First-principles data

At the r2SCAN level, La5RuZn2 (space group Pbam, #55) shows a 400–700 nm absorption cross section per volume of a sphere in water in the small-particle limit of 18 μm²/μm³ and a 700–1350 nm absorption cross section per volume of a sphere in water in the small-particle limit of 4.8 μm²/μm³. According to r2SCAN, Ba2SnRuO6 (space group Fm-3m, #225) has a mean atomic spin moment of ruthenium including its induced spin density of 1.99 Bohr magnetons. According to r2SCAN+rVV10, Zn(NH3)2(NH2)Br (space group P21/c) has an energy above the hull (EAH) of 0.0 meV/atom, a cohesive energy per atom of 3.31 eV atom⁻¹ and a theoretical density of 2.40 g/cm^3. Experimentally, it has a density of 2.28 g/cm³ (single crystal, 100 K, X-ray density, single-crystal X-ray diffraction). According to r2SCAN, Co4Sb3As (space group Pmm2) has a product of resistivity and electron mean free path along the least favourable axis of 22.9 ×10⁻¹⁶ Ω m². According to r2SCAN, RhSi2O(PO4)3 (space group P321) has an elastic constant C11 of 114 GPa, an elastic constant C12 of 22.5 GPa, an elastic constant C13 of 18.1 GPa, an elastic constant C33 of 82.8 GPa, an elastic constant C44 of 41.1 GPa and an elastic constant C14 of -1.2 GPa. At the r2SCAN level, Ti4Ta2Ge5 (space group Ibam) shows an average imaginary part of the interband relative permittivity (800–2500 nm) of 38. At the r2SCAN level, MgZn2Ga5 (space group Immm, #71) shows a V/N of 18 Å^3/atom. According to r2SCAN, Ta4Rh5 (space group I4/mmm, #139) has a Ta 5d partial density of states at the Fermi level per eV per Ta atom of 0.96 and a Rh 4d partial density of states at the Fermi level per eV per Rh atom of 0.56. According to r2SCAN, Tb3Rh3Ga8 (space group Immm, #71) has a Tb 5d partial density of states at the Fermi level per eV per Tb atom of 0.59, a Rh 4d partial density of states at the Fermi level per eV per Rh atom of 0.71, a Ga 4s partial density of states at the Fermi level per eV per Ga atom of 0.030 and a Ga 4p partial density of states at the Fermi level per eV per Ga atom of 0.34. At the r2SCAN level, Ti2NbMo (space group F-43m, #216) shows a 400–700 nm absorption cross section per volume of a sphere in water in the small-particle limit of 13 μm²/μm³ and a 700–1350 nm absorption cross section per volume of a sphere in water in the small-particle limit of 5.0 μm²/μm³. At the r2SCAN+rVV10 shifted to the HSE06 gap level, Cs2OsO3 (space group P63/mmc, #194) shows a refractive index at 589 nm (E ⊥ c) of 1.83 and a n (E ∥ c, λ = 589 nm) of 1.77. At the r2SCAN level, ordered Zr0.5Ti0.5Au2 (space group P4/mmm, #123) (remark: metallic, and in good metals electrons carry most of the heat) shows a K/μ of 3.76, a longitudinal elastic wave velocity (vl) of 3.87 km/s, a vt of 1.71 km/s, a mean acoustic wave velocity of 1.93 km/s, a Debye temperature of 220 K and a κ_min of 0.59 W/m-K. According to r2SCAN, La3YRh8 (space group R3m, #160) has a La 5d partial density of states at the Fermi level per eV per La atom of 0.24, a La 4f partial density of states at the Fermi level per eV per La atom of 0.032, an Y 4d partial density of states at the Fermi level per eV per Y atom of 0.19 and a Rh 4d partial density of states at the Fermi level per eV per Rh atom of 0.44. According to r2SCAN+rVV10, K3PaCl7 (space group Cm, #8) has a V/N of 31 Å^3/atom. According to r2SCAN, CaLaPdGe2 (space group C2/m) (remark: metallic, and in good metals electrons carry most of the heat) has a K/μ of 2.00, a longitudinal elastic wave velocity (vl) of 4.36 km/s, a vt of 2.39 km/s, a mean acoustic wave velocity of 2.66 km/s, a Debye temperature of 276 K and a κ_min of 0.62 W/m-K. According to r2SCAN, Pd7O8 (space group Pm-3, #200) has a formation energy per atom of -0.5 eV atom⁻¹.